DFT results

| crystal | case | method | remark | result |
|---|---|---|---|---|
| the reaction CH3CH(CH3)OH* → CH3C(CH3)OH* + H* on Rh(111) precovered with 6.0 Cl per nm² | 1.01 nm² cell | RPBE//rev-vdW-DF2 | the barrier may be too high, as the path starts above the reactants' lowest state; the barrier may be too low, as DFT didn't follow the whole path; the reactant is unbound in this method, so this means little | E_a from the adsorbed reactant 1.15 eV |
| Cl loss from adsorbed CoCl2 to give CoCl* and Cl* on the Co/Si termination of CoSi(100) after preadsorption of 3.4 N(CH3)2/nm² | 1.17 nm² cell | RPBE//rev-vdW-DF2 | - | E_a from the adsorbed reactant 0.37 eV; transition-state energy relative to the separately adsorbed products 1.10 eV; transition-state level on the energy profile, with the gas-phase reactant as zero -1.14 eV; E_TS(covered) − E_TS(clean), both relative to the gas phase 0.96 eV |
| surface reaction MoOCl3_ads → MoCl3_ads + O_ads on Mo(110) with 7.1 × 10¹⁴ cm⁻² of preadsorbed CH3 | 1.12 nm² cell | rev-vdW-DF2 | this method missed its lab check on clean surfaces' barriers; the layer rearranges into a higher form than its reference, and a lower one may exist; the saddle has no imaginary mode on a rigid slab; further bonds break past the saddle | E_a from the adsorbed reactant 0.51 eV |
| *MoOCl3 → *MoCl3 + *O on Mo5Si3(110) (Si-terminated) | - | r²SCAN+rVV10//rev-vdW-DF2 | the same calculation in rev-vdW-DF2 missed its lab check; a bond is so stretched that an adsorbate may be little more than its pieces; the barrier may be far too high, as the path may not begin at the reactant's lowest pose | E_a from the adsorbed reactant 0.67 eV |
| *CH2CHCH → *CHCHCH + *H on Ni2Al3(10-11) (Al-terminated) | - | RPBE//rev-vdW-DF2 | - | E_a from the adsorbed reactant 1.21 eV |
| Pt(CH2CHCH2)(CH2CHCH)(ads) → Pt(CH2CHCH2)(ads) + CH2CHCH(ads) on Pt(111) | - | RPBE//rev-vdW-DF2 | - | E_a from the adsorbed reactant 0.38 eV |
| Co(CH2CHCH2)(CO)3(ads) → Co(CO)3(ads) + CH2CHCH2(ads) on Co(0001) | - | optB88-vdW//rev-vdW-DF2 | the same calculation in rev-vdW-DF2 missed its lab check; a ligand is bound by another atom than usual; it probably has a faster way to split | E_a from the adsorbed reactant 0.27 eV |
| reaction Hhfac* → hfac* + H* on Al/Cu-terminated θ-CuAl2(101) | Hhfac: hexafluoroacetylacetone (enol), hfac: hexafluoroacetylacetonate | optB88-vdW//rev-vdW-DF2 | the same calculation in rev-vdW-DF2 missed its lab check; the surface itself rearranges | E_a from the adsorbed reactant 0.70 eV; transition-state level on the energy profile, with the gas-phase reactant as zero -1.35 eV |
| formation of CH3O* and H* from CH3OH* on the Ru(10-15) slab with Cp preadsorbed at a surface density of 1.8 nm⁻² | 1.69 nm² cell | rev-vdW-DF2 | this method missed its lab check on clean surfaces' barriers | E_a from the adsorbed reactant 0.56 eV; transition-state energy relative to the separately adsorbed products 1.48 eV |
| reaction SiHCl3* → SiCl3* + H* on Ni-terminated δ-Ni2Si(100) (axes b < a < c) precovered with 2.9 PF3 per nm² | 1.05 nm² cell | r²SCAN+rVV10//rev-vdW-DF2 | the same calculation in rev-vdW-DF2 missed its lab check on clean surfaces' barriers; the layer rearranges into a higher form than its reference, and a lower one may exist; an adsorbed state may be short-lived; it may split as it lands | E_a from the adsorbed reactant 0.05 eV |
| the reaction SiHCl3* → SiCl3* + H* on Si-terminated IrSi(011) (axes b < a < c) precovered with 7.6 Cl per nm² | 1.57 nm² cell | optB88-vdW//rev-vdW-DF2 | the same calculation in rev-vdW-DF2 missed its lab check on clean surfaces' barriers; the layer rearranges into a higher form than its reference, and a lower one may exist | E_a from the adsorbed reactant 1.44 eV; transition-state level on the energy profile, with the gas-phase reactant as zero 0.99 eV; E_TS(covered) − E_TS(clean), both relative to the gas phase 1.44 eV |
| reaction AlH(CH3)2* → Al(CH3)2* + H* on Al-terminated γ-TiAl(110) precovered with 7.3 I per nm² | 1.37 nm² cell | optB88-vdW//rev-vdW-DF2 | the same calculation in rev-vdW-DF2 missed its lab check on clean surfaces' barriers; the surface itself rearranges; the layer rearranges into a lower form than its reference; an adsorbed state may be short-lived; the layer has a lower arrangement that the search missed; counts from the reactant's rearranged layer; the search may have missed a lower arrangement of the layer; may include a further rebuilding of the surface; the barrier may be too low, as DFT didn't follow the whole path | E_a from the adsorbed reactant 0.39 eV; transition-state energy relative to the separately adsorbed products 1.11 eV |
| reaction CH3OH* → CH3* + OH* on Ir(111) precovered with 2.5 Me-amd per nm² | 1.61 nm² cell, Me-amd: N,N'-dimethylacetamidinate | optB88-vdW//rev-vdW-DF2 | the same calculation in rev-vdW-DF2 missed its lab check on clean surfaces' barriers; a lower path, on which other bonds change too, may exist | E_a from the adsorbed reactant 2.06 eV; transition-state energy relative to the separately adsorbed products 2.10 eV; transition-state level on the energy profile, with the gas-phase reactant as zero 1.26 eV |
| adsorbed CHCHCHCHCCHCH → adsorbed CHCHCCHCCHCH + adsorbed H on η2-CuAl(001) with Al/Cu termination, lattice axes labelled so that b < c < a | - | r²SCAN+rVV10//rev-vdW-DF2 | the same calculation in rev-vdW-DF2 missed its lab check | E_a from the adsorbed reactant 1.16 eV |
| the reaction Hf(MeCp)(NH3)* → Hf(MeCp)* + NH3* on Hf/N-terminated HfN(100) | - | r²SCAN+rVV10//rev-vdW-DF2 | the same calculation in rev-vdW-DF2 missed its lab check | E_a from the adsorbed reactant 0.63 eV |
| dissociation of adsorbed RhCl2 into adsorbed RhCl and Cl on Al/Rh-terminated RhAl(110) with 4.9 preadsorbed I atoms per nm² | 1.01 nm² cell | rev-vdW-DF2 | this method missed its lab check on clean surfaces' barriers; the saddle has no imaginary mode on a rigid slab | E_a from the adsorbed reactant 0.26 eV; transition-state energy relative to the separately adsorbed products 0.71 eV; E_TS(covered) − E_TS(clean), both relative to the gas phase 0.87 eV |
| the reaction CH3I* → CH3* + I* on Al-terminated NiAl(100) | - | r²SCAN+rVV10//rev-vdW-DF2 | the same calculation in rev-vdW-DF2 missed its lab check | E_a from the adsorbed reactant 0.28 eV; transition-state level on the energy profile, with the gas-phase reactant as zero -0.47 eV |
| the reaction CH3CH(CH3)NCHCNCH(CH3)CH3* → CH3CH(CH3)NCHCNC(CH3)CH3* + H* on Co/Si-terminated CoSi2(110) | - | rev-vdW-DF2 | this method missed its lab check | E_a from the adsorbed reactant 1.05 eV |
| reaction Ru(dmbd)* → Ru(CH3C(CH)C(CH2)CH3)* + H* on Ru/Si-terminated CsCl-type RuSi(110) precovered with 14.4 Si per nm² | 0.97 nm² cell, dmbd: 2,3-dimethylbutadiene | rev-vdW-DF2 | this method missed its lab check on clean surfaces' barriers; the barrier may be too high, as the path starts above the reactants' lowest state; the surface itself rearranges; the layer rearranges into a higher form than its reference, and a lower one may exist; the barrier may be too low, as DFT didn't follow the whole path | E_a from the adsorbed reactant 1.93 eV |
| reaction SiH* → H* + Si* on Si-terminated Mo3Si(110) precovered with 8.9 C per nm² | 1.35 nm² cell | optB88-vdW//rev-vdW-DF2 | the same calculation in rev-vdW-DF2 missed its lab check on clean surfaces' barriers; the surface itself rearranges; the layer rearranges into a higher form than its reference, and a lower one may exist; the barrier may be far too high, as the path may not begin at the reactant's lowest pose; may include a further rebuilding of the surface | E_a from the adsorbed reactant 1.02 eV |
| dissociation of adsorbed SiBrCl to adsorbed SiBr and Cl on Sc/Si-terminated ScSi(010) (unit cell with c < a < b) | - | rev-vdW-DF2 | this method missed its lab check; the barrier may be far too high, as the path may not begin at the reactant's lowest pose; the saddle is mainly another motion than the bond's breaking | E_a from the adsorbed reactant 0.63 eV |
| dissociation of adsorbed SiH3CH3 into adsorbed CH3 and SiH3 on the Si-terminated (112) surface of tetragonal MoSi2 carrying 2.4 (CH3)3CN per nm² | 1.65 nm² cell | rev-vdW-DF2 | this method missed its lab check on clean surfaces' barriers; a structure isn't fully relaxed; the barrier may be too low, as DFT didn't follow the whole path | E_a from the adsorbed reactant 1.86 eV; transition-state energy relative to the separately adsorbed products 2.29 eV; transition-state level on the energy profile, with the gas-phase reactant as zero 1.56 eV |
| surface reaction CH2C(C)CH2* → CH2C(C)CH* + H* on aluminum-terminated D023-ZrAl3(110) | - | r²SCAN+rVV10//rev-vdW-DF2 | the same calculation in rev-vdW-DF2 missed its lab check | E_a from the adsorbed reactant 1.41 eV |
| reaction Ni(acac)2* → Ni(CH3C(O)CHC(CH2)O)(acac)* + H* on Ni/Si-terminated NiSi(111) precovered with 2.6 H per nm² | 1.54 nm² cell, acac: acetylacetonate | optB88-vdW//rev-vdW-DF2 | the same calculation in rev-vdW-DF2 missed its lab check on clean surfaces' barriers | E_a from the adsorbed reactant 1.37 eV |
| the reaction Pt(PF3)* → Pt* + PF3* on Si-terminated PtSi(011) (axes b < a < c) precovered with 10.1 Si per nm² | 1.58 nm² cell | rev-vdW-DF2 | this method missed its lab check on clean surfaces' barriers; the saddle has no imaginary mode on a rigid slab | E_a from the adsorbed reactant 1.39 eV |
| reaction Ni(CH2CHCH2)(Cp)* → Ni(CH2CHCH)(Cp)* + H* on Si-terminated NiSi2(111) precovered with 5.2 CH3 per nm² | 1.15 nm² cell | RPBE//rev-vdW-DF2 | the reactant is unbound in this method, so this means little | E_a from the adsorbed reactant 1.09 eV |
| the reaction Mo(NH2)(CO)4* → Mo(NH)(CO)4* + H* on Mo/N-terminated β-Mo2N(001) | - | optB88-vdW//rev-vdW-DF2 | the same calculation in rev-vdW-DF2 missed its lab check; a ligand is bound by another atom than usual; the barrier may be far too high, as the path may not begin at the reactant's lowest pose | E_a from the adsorbed reactant 1.62 eV |
| reaction C2* → 2 C* on Al/Co-terminated CoAl(110) precovered with 3.3 I per nm² | 0.91 nm² cell | optB88-vdW//rev-vdW-DF2 | the same calculation in rev-vdW-DF2 missed its lab check on clean surfaces' barriers; the barrier may be too high, as the path starts above the reactants' lowest state; the saddle has no imaginary mode on a rigid slab; the surface itself rearranges | E_a from the adsorbed reactant 1.98 eV; transition-state energy relative to the separately adsorbed products 2.04 eV; E_TS(covered) − E_TS(clean), both relative to the gas phase 0.58 eV |
| the reaction Ti(HI)(NH)I3* → Ti(NH)I3* + HI* on N/Ti-terminated TiN(100) | - | optB88-vdW//rev-vdW-DF2 | the same calculation in rev-vdW-DF2 missed its lab check | E_a from the adsorbed reactant 0.07 eV |
| reaction Ti(N(CH3)2)3(Cp)* → Ti(N(CH3)2)3* + (Cp)* on Si-terminated C54-TiSi2(111) precovered with 8.8 Si per nm² | 1.82 nm² cell | rev-vdW-DF2 | this method missed its lab check on clean surfaces' barriers; the search may have missed a lower arrangement of the layer | E_a from the adsorbed reactant 1.34 eV; transition-state level on the energy profile, with the gas-phase reactant as zero -0.14 eV; E_TS(covered) − E_TS(clean), both relative to the gas phase -0.07 eV |
| SiH3Cl(ads) → SiH2Cl(ads) + H(ads) on RhSi(011) (MnP structure, b < a < c), Si termination, Si precoverage 12.6 nm⁻² | 1.58 nm² cell | optB88-vdW//rev-vdW-DF2 | the same calculation in rev-vdW-DF2 missed its lab check on clean surfaces' barriers; the search may have missed a lower arrangement of the layer | E_a from the adsorbed reactant 0.46 eV; transition-state energy relative to the separately adsorbed products 1.19 eV; transition-state level on the energy profile, with the gas-phase reactant as zero 0.03 eV |
| the reaction CHCCHCC* → CHCC* + CHC* on Al/Ir-terminated IrAl(110) precovered with 15.6 Al per nm² | 1.02 nm² cell | RPBE//rev-vdW-DF2 | the surface itself rearranges; the barrier may be too high, as the path starts above the reactants' lowest state | E_a from the adsorbed reactant 1.58 eV |